DFT results

At the GGA-PBEsol level, AuAlS3(010) surface in Cc, monoclinic (22.5 Å slab) shows a mean nearest-neighbor separation of 2.304 Å, a film thickness measured between the outermost atomic centers of 20.44 Å and a shortest interatomic distance of 2.161 Å.

According to GGA-PBEsol, the (10-10) surface of CdCoO2 in R-3m (5.3 Å film) has a mean nearest-neighbor separation of 1.993 Å, a film thickness measured between the outermost atomic centers of 4.852 Å and a shortest interatomic distance of 1.895 Å.

According to GGA-PBEsol, HfVO4(001) surface in P21, monoclinic (5.0 Å slab) has a mean nearest-neighbor separation of 1.929 Å, a film thickness measured between the outermost atomic centers of 4.346 Å and a shortest interatomic distance of 1.892 Å.

According to r²SCAN, Ru2P(111) surface in Fm-3m, cubic (6.3 Å slab) has a mean nearest-neighbor separation of 2.365 Å, a film thickness measured between the outermost atomic centers of 4.625 Å and a shortest interatomic distance of 2.363 Å.